Calculated properties

SrScP, (100) film, about 10 Å thick (on the ordered crystal's own axes) | EV93 | E$_{vac}$ − E$_F$: 2.93 eV
ZrSeTe, Bi at the Se position ($\mathrm{Bi_{Se}}$) in a sheet, site fraction 1/12 | rev-vdW-DF2 (remark: doubtful) | E$_{vac}$ − E$_F$: 5.33 eV
MgLaSn (P4/nmm), (100) surface, 9.2 Å film | DFT-PBEsol | E$_{vac}$ − E$_F$: 3.44 eV
Mo$_4$Nb$_5$(100) (I4/mmm), film 14.4 angstroms in thickness | HSE03 | E$_{vac}$ − E$_F$: 3.84 eV
Al$_2$PtSrSi(100) (I4mm), film 6.3 angstroms in thickness | DFT-r2SCAN | E$_{vac}$ − E$_F$: 3.91 eV
IrCu3Al6, (11-20) film, about 8 Å thick, with Ga for the outermost Al | DFT (LDA) | E$_{vac}$ − E$_F$: 4.78 eV
Au$_6$La$_5$Ca(001) (Immm), film 15.7 angstroms in thickness | optB88-vdW | E$_{vac}$ − E$_F$: 2.29 eV
Sc2ZnN (Cmcm), (001) surface, 6.6 Å film | optB88-vdW | E$_{vac}$ − E$_F$: 2.95 eV
ZnSr$_2$PAs, (100) slab, ~14 Å thick, indexed on the ordered crystal's axes, outermost P replaced by Bi | DFT-HSE06 (remark: doubtful: this k-mesh is coarse for a metal) | E$_{vac}$ − E$_F$: 3.18 eV
Mo6Ag (Fmmm), (100) surface, 7.8 Å film | AM05 | E$_{vac}$ − E$_F$: 3.53 eV
TaWVC$_3$(11$\bar{2}$0) (P3m1), film 7.6 angstroms in thickness | HISS+SOC | E$_{vac}$ − E$_F$: 4.22 eV
RhRu$_2$(10$\bar{1}$1) (P$\bar{3}$m1), film 9.2 angstroms in thickness | DFT-HSE06 | E$_{vac}$ − E$_F$: 4.79 eV
TaVSi (P4/nmm), (100) surface, 15.8 Å film | DFT-PBEsol | E$_{vac}$ − E$_F$: 4.47 eV
Pt2Au, (0001) film, about 14 Å thick ({111} on the underlying cubic axes) | r2SCAN+SOC | E$_{vac}$ − E$_F$: 5.83 eV
BaGaAl (P-6m2), (11-20) surface, 13.3 Å film | DFT-r2SCAN | E$_{vac}$ − E$_F$: 3.16 eV
SnInPd$_2$Sr, (100) slab, ~9 Å thick, indexed on the ordered crystal's axes, outermost Sn replaced by Si | HSEsol | E$_{vac}$ − E$_F$: 3.65 eV
Pt$_8$Mo(100) (I4/mmm), film 8.3 angstroms in thickness | DFT-r2SCAN | E$_{vac}$ − E$_F$: 5.41 eV
AlPt$_6$Mg$_5$(001) (Immm), film 12.4 angstroms in thickness | DFT-HSE06 | E$_{vac}$ − E$_F$: 4.09 eV
La2Pd2In (P4/mbm), (100) surface, 11.7 Å film | DFT-PBEsol | E$_{vac}$ − E$_F$: 2.88 eV
CrMo(311) (Fd$\bar{3}$m), film 7.2 angstroms in thickness | WC | E$_{vac}$ − E$_F$: 3.64 eV
Au$_2$Ba$_8$P(010) (C2/m), film 9.9 angstroms in thickness | DFT-HSE06 | E$_{vac}$ − E$_F$: 2.23 eV
La9Ga4 (I4/m), (001) surface, 7.6 Å film | DFT-HSE06 | E$_{vac}$ − E$_F$: 2.99 eV
Y3NiGa3Si2 (P-62m), (10-10) surface, 5.9 Å film | DFT-r2SCAN | E$_{vac}$ − E$_F$: 3.37 eV
Ti2BN (Cmcm), (001) surface, 4.5 Å film | DFT-r2SCAN | E$_{vac}$ − E$_F$: 3.47 eV
InPtMg(110) (I4mm), film 14.7 angstroms in thickness | mBEEF | E$_{vac}$ − E$_F$: 4.39 eV
pyrite PdN$_2$(001) (Pa$\bar{3}$), film 7.3 angstroms in thickness | mBEEF | E$_{vac}$ − E$_F$: 4.27 eV
Au2Zn2Al (Cmc21), (110) surface, 12.5 Å film | HSE12 (remark: doubtful: the cells may differ in a second way, such as a distortion that only some of them made, so their differences needn't come from the stated change) | E$_{vac}$ − E$_F$: 4.43 eV
SrCo2N2 (I4/mcm), (101) surface, 12.1 Å film | DFT-r2SCAN | E$_{vac}$ − E$_F$: 3.64 eV
Ca2GaSi (Amm2), (110) surface, 8.9 Å film | DFT-r2SCAN | E$_{vac}$ − E$_F$: 3.33 eV
AgPt$_2$Mg$_4$(0001) (R$\bar{3}$m), film 14.2 angstroms in thickness | DFT-r2SCAN | E$_{vac}$ − E$_F$: 3.18 eV
Cu$_2$Co(11$\bar{2}$0) (P$\bar{6}$m2), film 6.2 angstroms in thickness | DFT-PBEsol | E$_{vac}$ − E$_F$: 4.56 eV
Ag2CuInSe4 (I-42m), (100) surface, 14.2 Å film | optB88-vdW | E$_{vac}$ − E$_F$: 5.64 eV